r²SCAN run on CuGa3As2Te2 in P-4m2, +1% (110) biaxial strain finished: min. optical phonon freq. at Γ (imag. as negative) = 50.26 cm^-1
SevenNet-0 (machine-learned potential) run on hafnium titanium nitride (Hf3TiN) in Pm-3m finished: min. optical phonon freq. at Γ (imag. as negative) = 70.13 cm^-1
SevenNet-0 (machine-learned potential) run on KZn2BSe3Cl2 in R32 (remark: doubtful: it relaxed to a cell whose proportions differ from the given one's by over 8%) finished: min. optical phonon freq. at Γ (imag. as negative) = -39.23 cm^-1
r²SCAN run on CaAuLi in Imm2, at 4.5 GPa finished: min. optical phonon freq. at Γ (imag. as negative) = 57.15 cm^-1